{"compound": "EtOH adsorbed on β-Si3N4(0001) with 6.0 Cl and 6.0 NH per nm²", "system": "adsorbed without dissociation, 0.67/nm²", "method": "r2SCAN+rVV10", "remark": "at best metastable, as a reacted form is lower in r2SCAN+rVV10", "minimum non-bonding separation of adsorbate H from surface Cl [Å]": 2.68}